DFT-r2SCAN run on amorphous InGaZnO4 of low density (5.53 g/cm³), Zn atom (bonded to 4 O; 3.66 Å from the defect) at interstitial H (charge -1; as H on metal; nearest metals In at 1.9 Å, In at 2.3 Å, Ga at 3.2 Å, In at 3.2 Å and In at 3.3 Å) (remark: such values missed their lab check; a learned potential made the glass; usually not the lowest form at this charge) finished: electric quadrupole interaction constant C_Q(⁶⁷Zn) = 13.8 MHz, asymmetry ηQ of the quadrupole coupling tensor = 0.61